Relaxed structures from a DFT study of interstitial Cu at the Sb core of the 30° Shockley partial in AlSb (F-43m)

They can include metastable forms and reference structures, such as a clean host or a free molecule. Learned potentials proposed many of the starting structures, and made any amorphous part.

The defect in the dipole's cell (Al288CuSb288, charge -1), relaxed in r2SCAN:
577
Lattice="23.3494 -21.4254 1.0394 22.1577 21.4254 -0.9375 0 0 17.4789" pbc="T T T"
Sb 13.61 10.243 -0.409
Al 16.152 11.126 -0.269
Al 31.298 11.144 -0.329
Sb 18.728 6.679 -0.219
Sb 26.31 6.671 -0.18
Al 21.257 7.562 -0.181
Al 28.825 7.558 -0.238
Sb 21.23 10.236 -0.193
Sb 28.793 10.229 -0.241
Al 23.755 11.124 -0.186
Sb 16.181 13.809 -0.238
Al 18.721 14.694 -0.157
Al 26.278 14.692 -0.179
Al 26.385 4 -0.12
Sb 23.758 13.799 -0.147
Sb 18.784 17.371 -0.063
Sb 26.305 17.366 -0.098
Al 16.551 0.44 0.035
Al 24.015 0.436 0.042
Al 21.321 18.279 -0.033
Sb 14.089 -0.487 0.058
Al 29.269 -3.115 0.249
Al 14.141 -3.162 0.283
Sb 34.465 -3.908 0.412
Al 11.692 -6.863 0.508
Al 34.445 -6.613 0.518
Sb 11.712 -4.235 0.501
Sb 9.14 -7.628 0.643
Al 6.656 -3.151 0.764
Al 37.027 -3.065 0.909
Sb 6.699 -0.459 0.93
Al 4.248 0.48 1.046
Sb 44.865 -0.465 1.183
Al 42.376 0.447 1.241
Sb 4.6 3.141 1.309
Sb 37.195 -0.405 1.368
Al 7.173 4.003 1.37
Sb 7.232 6.688 1.48
Al 37.578 4.079 1.623
Sb 37.62 6.74 1.67
Al 9.783 7.553 1.665
Sb 12.433 3.063 1.788
Sb 35.07 3.261 1.811
Al 32.586 7.624 1.806
Sb 32.568 10.283 1.834
Al 12.343 11.169 1.751
Sb 10.41 -0.675 1.909
Al 14.958 3.997 1.936
Sb 14.909 6.677 1.854
Sb 30.093 6.682 1.939
Sb 17.43 10.243 1.93
Al 30.158 4.006 2.004
Sb 22.525 6.672 2.013
Al 17.445 7.564 1.951
Al 25.047 7.559 2.005
Sb 25.015 10.232 1.995
Al 19.964 11.128 1.99
Al 27.534 11.119 1.952
Sb 19.98 13.805 2.03
Sb 27.526 13.79 1.989
Al 22.51 14.698 2.05
Sb 32.742 -0.451 2.117
Sb 20.074 3.112 2.062
Sb 27.652 3.11 2.068
Al 22.595 3.998 2.077
Sb 22.562 17.374 2.141
Al 25.088 18.282 2.115
Sb 25.305 -0.457 2.225
Al 12.795 0.423 2.184
Al 20.235 0.442 2.236
Al 27.814 0.438 2.182
Sb 17.731 -0.454 2.279
Sb 20.388 -18.298 2.395
Al 22.906 -17.388 2.357
Sb 22.984 -14.713 2.439
Al 25.51 -13.817 2.448
Al 22.991 -6.687 2.449
Sb 22.932 -4.015 2.379
Al 17.879 -3.126 2.398
Al 25.452 -3.128 2.38
Al 17.972 -13.805 2.509
Sb 17.977 -11.135 2.54
Sb 25.543 -11.141 2.478
Al 28.074 -10.252 2.522
Al 20.494 -10.248 2.486
Sb 20.473 -7.576 2.472
Sb 28.071 -7.576 2.494
Al 15.424 -6.705 2.546
Sb 15.381 -4.032 2.483
Sb 30.565 -4.008 2.475
Al 33.091 -3.075 2.528
Al 30.605 -6.685 2.574
Al 10.401 -3.264 2.599
Al 35.056 0.721 2.617
Sb 33.163 -11.176 2.672
Al 12.94 -10.291 2.678
Sb 12.928 -7.633 2.714
Sb 35.716 -7.558 2.735
Al 7.881 -6.75 2.843
Sb 7.891 -4.089 2.902
Al 38.266 -6.703 2.977
Al 8.177 0.428 2.996
Sb 38.324 -4.024 3.07
Al 40.888 -3.147 3.173
Sb 3.073 -0.46 3.239
Al 0.583 0.455 3.3
Sb 41.144 -0.477 3.41
Al 38.649 0.395 3.511
Sb 8.498 3.07 3.534
Sb 38.8 3.096 3.755
Al 11.058 3.94 3.879
Sb 11.067 6.637 3.881
Al 36.363 7.628 3.871
Al 33.868 4.186 4.006
Sb 33.827 6.826 3.999
Al 13.609 7.55 4.013
Sb 13.613 10.246 3.964
Al 31.31 11.15 4.04
Al 28.832 7.574 4.129
Sb 28.799 10.246 4.128
Al 16.153 11.135 4.104
Sb 16.177 13.82 4.137
Sb 16.252 3.104 4.165
Sb 31.426 3.111 4.175
Al 18.787 3.998 4.228
Al 26.384 4 4.246
Sb 18.723 6.674 4.153
Sb 26.318 6.675 4.188
Al 21.254 7.56 4.191
Sb 21.232 10.236 4.176
Al 23.759 11.129 4.184
Sb 23.772 13.805 4.222
Al 18.719 14.699 4.219
Al 26.295 14.702 4.192
Al 31.524 0.415 4.327
Sb 23.872 3.109 4.272
Sb 18.779 17.375 4.32
Sb 26.345 17.379 4.27
Al 21.319 18.28 4.343
Sb 21.521 -0.452 4.42
Sb 29.025 -0.458 4.409
Al 16.408 0.437 4.432
Al 24.028 0.438 4.396
Sb 24.155 -18.29 4.531
Al 26.691 -17.386 4.538
Sb 13.885 -0.464 4.489
Al 19.142 -17.401 4.6
Sb 26.774 -14.708 4.631
Al 21.729 -13.823 4.635
Sb 24.261 -7.579 4.641
Sb 19.142 -4.015 4.589
Sb 26.733 -4.021 4.586
Al 21.653 -3.124 4.551
Al 29.258 -3.12 4.627
Sb 19.213 -14.722 4.675
Al 29.313 -13.819 4.689
Sb 21.751 -11.146 4.666
Sb 29.356 -11.136 4.717
Al 24.274 -10.254 4.661
Al 16.715 -10.246 4.733
Sb 16.69 -7.577 4.726
Al 19.203 -6.687 4.655
Al 26.788 -6.694 4.667
Al 14.104 -3.135 4.653
Sb 14.205 -11.139 4.848
Al 31.898 -10.251 4.834
Sb 31.916 -7.556 4.782
Sb 34.482 -3.908 4.777
Al 11.637 -6.697 4.878
Al 34.451 -6.614 4.884
Sb 11.605 -4.013 4.852
Sb 9.135 -7.609 5.016
Al 6.713 -3.15 5.132
Sb 6.963 -0.47 5.232
Al 35.112 0.721 5.232
Al 37.065 -3.101 5.258
Al 4.446 0.448 5.375
Sb 44.832 -0.462 5.572
Al 42.331 0.446 5.644
Sb 37.421 -0.476 5.719
Sb 4.622 3.126 5.663
Al 7.171 4.011 5.68
Sb 7.237 6.691 5.831
Al 37.603 4.082 5.955
Sb 37.629 6.742 6.024
Al 9.784 7.553 6.032
Sb 12.418 3.082 6.13
Sb 35.113 3.237 6.133
Al 12.344 11.171 6.123
Sb 14.894 6.655 6.234
Al 32.58 7.644 6.21
Sb 32.565 10.303 6.222
Al 14.999 3.971 6.349
Al 30.148 4.016 6.34
Sb 30.089 6.692 6.308
Al 17.437 7.554 6.323
Sb 17.427 10.235 6.298
Al 27.538 11.127 6.326
Sb 20.076 3.112 6.431
Sb 27.645 3.113 6.437
Al 22.598 3.999 6.447
Sb 22.528 6.673 6.382
Al 25.05 7.562 6.372
Sb 25.018 10.236 6.365
Al 19.964 11.123 6.359
Sb 19.988 13.801 6.396
Sb 27.532 13.799 6.367
Al 22.519 14.7 6.417
Sb 32.96 -0.391 6.471
Sb 22.584 17.377 6.504
Al 25.115 18.29 6.481
Sb 17.722 -0.452 6.614
Sb 25.276 -0.46 6.603
Al 20.231 0.441 6.581
Al 27.773 0.439 6.577
Al 22.91 -17.393 6.732
Sb 22.926 -4.016 6.747
Al 12.618 0.341 6.713
Sb 20.385 -18.299 6.77
Sb 22.986 -14.716 6.811
Al 25.513 -13.817 6.818
Sb 25.547 -11.139 6.848
Sb 20.47 -7.575 6.839
Al 22.988 -6.688 6.818
Sb 15.355 -4.02 6.847
Sb 30.591 -3.988 6.84
Al 17.859 -3.124 6.761
Al 25.444 -3.129 6.75
Al 17.977 -13.801 6.872
Sb 17.979 -11.132 6.906
Al 28.081 -10.251 6.894
Al 20.494 -10.247 6.854
Sb 28.083 -7.571 6.865
Al 15.414 -6.691 6.909
Al 30.618 -6.671 6.942
Al 33.122 -3.041 6.886
Sb 33.164 -11.176 7.044
Al 12.926 -10.246 7.032
Sb 12.901 -7.576 7.052
Sb 35.712 -7.556 7.108
Al 10.407 -3.21 7.119
Al 7.886 -6.731 7.227
Cu 10.479 1.686 7.242
Sb 7.898 -4.069 7.303
Al 38.26 -6.698 7.358
Sb 38.307 -4.017 7.466
Al 8.128 0.415 7.504
Al 40.868 -3.136 7.552
Sb 3.157 -0.451 7.553
Al 0.651 0.452 7.627
Sb 41.052 -0.459 7.819
Sb 8.407 3.146 7.912
Sb 10.478 -0.708 8.018
Al 38.548 0.474 7.962
Sb 38.784 3.148 8.134
Al 36.362 7.616 8.224
Al 11.097 3.958 8.325
Al 33.865 4.061 8.347
Sb 11.058 6.644 8.261
Sb 13.612 10.245 8.333
Sb 33.852 6.732 8.354
Al 13.607 7.549 8.395
Al 31.299 11.169 8.416
Sb 31.389 3.137 8.532
Sb 18.727 6.68 8.524
Al 28.827 7.568 8.502
Sb 21.234 10.24 8.547
Sb 28.797 10.241 8.501
Al 16.154 11.128 8.473
Sb 16.184 13.81 8.502
Al 31.605 0.474 8.613
Sb 16.278 3.093 8.567
Sb 23.873 3.109 8.643
Al 18.799 4.006 8.601
Al 26.386 4.003 8.618
Sb 26.313 6.676 8.559
Al 21.257 7.565 8.561
Al 23.76 11.132 8.555
Sb 23.771 13.809 8.595
Al 18.725 14.696 8.581
Al 26.294 14.709 8.568
Sb 29.098 -0.449 8.741
Sb 18.793 17.372 8.674
Sb 26.343 17.386 8.65
Al 21.333 18.28 8.701
Sb 21.503 -0.454 8.781
Al 16.501 0.425 8.821
Al 24.008 0.437 8.769
Sb 24.18 -18.293 8.897
Al 26.718 -17.391 8.904
Sb 19.132 -4.016 8.95
Al 21.643 -3.125 8.917
Sb 14.013 -0.463 8.892
Al 19.144 -17.394 8.974
Sb 19.212 -14.716 9.044
Sb 26.783 -14.713 8.995
Al 21.73 -13.821 9.003
Sb 21.754 -11.144 9.033
Al 24.277 -10.252 9.029
Sb 24.265 -7.576 9.007
Al 19.195 -6.688 9.019
Al 26.793 -6.689 9.033
Sb 26.742 -4.014 8.95
Al 14.099 -3.139 9.043
Al 29.27 -3.116 8.988
Al 29.323 -13.835 9.059
Sb 29.36 -11.149 9.087
Al 16.708 -10.25 9.097
Sb 16.681 -7.58 9.085
Sb 14.194 -11.142 9.192
Al 31.898 -10.254 9.207
Sb 31.912 -7.559 9.154
Sb 34.465 -3.909 9.151
Al 11.662 -6.738 9.286
Al 34.445 -6.614 9.258
Sb 11.626 -4.086 9.317
Sb 9.139 -7.6 9.396
Al 6.704 -3.116 9.526
Al 37.026 -3.066 9.647
Sb 6.831 -0.428 9.685
Al 4.348 0.462 9.795
Sb 44.888 -0.463 9.898
Al 42.393 0.447 9.967
Sb 37.191 -0.406 10.104
Sb 4.622 3.136 10.052
Al 7.183 4.008 10.181
Sb 7.24 6.691 10.217
Al 37.577 4.08 10.354
Sb 37.619 6.741 10.393
Al 9.789 7.549 10.43
Sb 35.07 3.26 10.547
Al 32.585 7.626 10.543
Al 12.344 11.17 10.494
Sb 12.405 3.019 10.554
Sb 14.898 6.653 10.604
Sb 32.569 10.284 10.571
Al 14.934 3.964 10.701
Al 30.158 4.007 10.741
Sb 30.094 6.682 10.677
Al 17.435 7.555 10.695
Al 25.049 7.564 10.744
Sb 17.426 10.236 10.67
Sb 25.018 10.237 10.735
Al 19.961 11.126 10.729
Al 27.537 11.129 10.695
Sb 27.536 13.8 10.737
Sb 20.082 3.113 10.804
Sb 27.652 3.11 10.806
Al 22.601 4.002 10.817
Sb 22.529 6.675 10.752
Sb 19.98 13.804 10.769
Al 22.51 14.7 10.788
Sb 32.74 -0.452 10.855
Al 27.813 0.437 10.916
Sb 22.566 17.376 10.879
Al 25.094 18.287 10.855
Sb 17.771 -0.461 11.01
Sb 25.304 -0.457 10.953
Al 12.577 0.341 11.037
Al 20.261 0.443 10.965
Sb 20.399 -18.298 11.132
Al 22.92 -17.392 11.093
Sb 22.929 -4.014 11.109
Al 17.872 -3.133 11.137
Al 25.45 -3.128 11.114
Sb 22.99 -14.715 11.176
Al 17.971 -13.804 11.242
Al 25.517 -13.821 11.184
Sb 25.545 -11.144 11.215
Al 20.492 -10.247 11.22
Sb 20.471 -7.575 11.201
Sb 28.072 -7.581 11.233
Al 22.989 -6.687 11.183
Sb 15.371 -4.033 11.223
Sb 30.564 -4.009 11.214
Sb 17.977 -11.135 11.269
Al 28.078 -10.26 11.261
Al 15.424 -6.702 11.283
Al 30.605 -6.687 11.314
Al 33.091 -3.076 11.267
Sb 33.165 -11.178 11.417
Al 12.939 -10.288 11.402
Sb 12.93 -7.632 11.435
Al 35.053 0.721 11.354
Sb 35.716 -7.557 11.475
Al 7.889 -6.719 11.601
Al 10.411 -3.129 11.557
Al 38.266 -6.702 11.716
Sb 7.913 -4.059 11.679
Sb 38.325 -4.023 11.807
Al 40.888 -3.145 11.906
Al 8.139 0.425 11.897
Sb 3.076 -0.454 11.958
Al 0.586 0.456 12.022
Sb 41.146 -0.475 12.134
Al 38.65 0.398 12.241
Sb 8.47 3.082 12.333
Sb 10.487 -0.606 12.355
Sb 38.8 3.1 12.488
Sb 11.067 6.609 12.639
Al 36.366 7.612 12.597
Al 11.055 3.9 12.662
Al 33.867 4.182 12.743
Sb 33.827 6.82 12.734
Sb 13.61 10.243 12.703
Al 13.601 7.545 12.76
Al 16.15 11.133 12.843
Al 31.308 11.138 12.78
Sb 16.267 3.093 12.913
Sb 31.424 3.109 12.913
Sb 18.725 6.675 12.893
Sb 26.318 6.673 12.926
Al 21.254 7.561 12.93
Al 28.831 7.568 12.867
Sb 21.231 10.236 12.915
Sb 28.797 10.237 12.867
Al 23.756 11.128 12.923
Sb 16.174 13.817 12.876
Al 26.286 14.7 12.933
Sb 23.876 3.108 13.011
Al 18.789 4 12.968
Al 26.386 3.999 12.985
Sb 23.765 13.803 12.962
Al 18.715 14.698 12.956
Sb 26.329 17.376 13.019
Sb 29.02 -0.459 13.146
Al 24.044 0.438 13.131
Al 31.52 0.413 13.065
Sb 18.772 17.375 13.056
Al 21.31 18.282 13.076
Sb 14.026 -0.482 13.226
Sb 21.544 -0.454 13.152
Al 16.506 0.427 13.184
Sb 24.163 -18.29 13.271
Al 19.143 -17.4 13.333
Al 26.701 -17.384 13.282
Sb 19.153 -4.022 13.319
Sb 26.73 -4.022 13.322
Al 21.66 -3.125 13.286
Sb 19.211 -14.72 13.41
Sb 26.777 -14.707 13.37
Al 21.729 -13.822 13.369
Al 29.319 -13.827 13.438
Sb 21.749 -11.145 13.401
Al 24.272 -10.254 13.397
Sb 24.258 -7.579 13.377
Al 19.209 -6.692 13.39
Al 26.786 -6.695 13.404
Al 14.117 -3.151 13.42
Al 29.255 -3.121 13.364
Sb 29.358 -11.142 13.458
Al 16.719 -10.254 13.467
Sb 16.7 -7.587 13.454
Sb 31.916 -7.556 13.523
Sb 34.483 -3.907 13.516
Sb 14.213 -11.159 13.562
Al 31.899 -10.252 13.578
Al 34.451 -6.613 13.624
Al 11.677 -6.789 13.651
Sb 11.658 -4.146 13.666
Sb 9.144 -7.626 13.758
Al 6.687 -3.132 13.885
Al 37.066 -3.099 13.996
Sb 6.793 -0.446 14.04
Al 35.113 0.72 13.97
Al 4.323 0.468 14.16
Sb 44.818 -0.46 14.293
Al 42.321 0.447 14.373
Sb 4.608 3.139 14.423
Sb 37.426 -0.473 14.453
Al 7.172 4.013 14.49
Sb 7.236 6.694 14.591
Al 37.603 4.081 14.692
Sb 37.627 6.741 14.762
Al 9.789 7.545 14.785
Sb 12.396 3.017 14.911
Sb 35.113 3.236 14.871
Al 32.579 7.628 14.949
Al 12.341 11.172 14.861
Sb 14.895 6.648 14.969
Sb 30.087 6.683 15.047
Sb 17.424 10.232 15.036
Sb 32.568 10.282 14.958
Al 14.934 3.958 15.054
Al 30.147 4.009 15.08
Sb 22.529 6.673 15.12
Al 17.432 7.55 15.061
Al 25.05 7.558 15.111
Sb 25.013 10.229 15.103
Al 19.959 11.12 15.097
Al 27.532 11.113 15.063
Sb 19.978 13.797 15.135
Sb 27.521 13.782 15.103
Sb 32.959 -0.391 15.209
Sb 20.086 3.113 15.169
Sb 27.644 3.109 15.177
Al 22.603 4 15.186
Al 22.506 14.694 15.155
Sb 22.557 17.37 15.242
Al 25.078 18.283 15.217
Sb 25.275 -0.461 15.347
Al 20.289 0.445 15.326
Al 27.772 0.436 15.318
Sb 17.807 -0.463 15.355
Al 12.663 0.363 15.376
Sb 20.379 -18.297 15.506
Al 22.904 -17.389 15.466
Sb 22.983 -14.712 15.547
Sb 22.927 -4.017 15.486
Al 17.894 -3.135 15.502
Al 25.446 -3.13 15.489
Al 17.977 -13.803 15.61
Al 25.51 -13.814 15.556
Sb 17.978 -11.134 15.645
Sb 25.544 -11.136 15.585
Al 28.079 -10.251 15.633
Al 20.494 -10.248 15.593
Sb 20.471 -7.577 15.579
Sb 28.081 -7.57 15.602
Al 22.988 -6.689 15.558
Sb 15.401 -4.051 15.583
Sb 30.589 -3.986 15.578
Al 33.122 -3.041 15.625
Al 15.439 -6.72 15.651
Al 30.616 -6.669 15.68
Sb 33.164 -11.181 15.786
Al 12.95 -10.327 15.77
Sb 12.957 -7.683 15.787
Sb 35.711 -7.555 15.847
Al 10.403 -3.317 15.886
Al 7.875 -6.759 15.958
Sb 7.873 -4.101 16.04
Al 38.259 -6.698 16.097
Sb 38.305 -4.016 16.205
Al 40.865 -3.134 16.29
Sb 3.053 -0.457 16.311
Al 7.982 0.462 16.269
Sb 10.37 -0.683 16.389
Al 0.577 0.461 16.377
Sb 41.052 -0.457 16.557
Al 38.549 0.475 16.701
Sb 8.457 3.096 16.677
Sb 38.78 3.15 16.876
Al 11.056 3.902 17.02
Sb 11.062 6.61 17.002
Al 36.368 7.599 16.975
Al 33.866 4.057 17.088
Sb 33.852 6.727 17.096
Al 13.6 7.546 17.121
Sb 16.273 3.103 17.273
Sb 31.389 3.134 17.273
Al 18.795 4.004 17.331
Al 31.605 0.472 17.354
Sb 23.872 3.107 17.384
Sb 21.512 -0.454 17.545
Sb 29.097 -0.449 17.484
Sb 24.156 -18.287 17.638
Al 26.692 -17.379 17.647
Al 19.14 -17.393 17.713
Sb 26.774 -14.704 17.738
Al 21.727 -13.82 17.743
Sb 24.264 -7.575 17.748
Sb 19.148 -4.02 17.7
Sb 26.74 -4.013 17.691
Al 21.656 -3.126 17.662
Sb 19.209 -14.714 17.785
Al 29.316 -13.826 17.805
Sb 21.751 -11.143 17.774
Sb 29.355 -11.141 17.829
Al 16.713 -10.26 17.843
Al 24.275 -10.251 17.769
Sb 16.693 -7.591 17.837
Al 19.204 -6.693 17.767
Al 26.792 -6.688 17.772
Al 31.895 -10.25 17.942
Sb 31.911 -7.555 17.892
Sb 14.204 -11.165 17.954
